Computed values

Crystal & Symmetry & Theory & Mean atomic volume [Å³ per atom] \\
\hline
orthorhombic ordered Mg$_{0.25}$Cd$_{0.25}$Hg$_{0.5}$Te & Pmm2, #25 & GGA-PBEsol & 34.5 \\
Y2ScGaN4 & Cm & GGA-PBE & 13.0 \\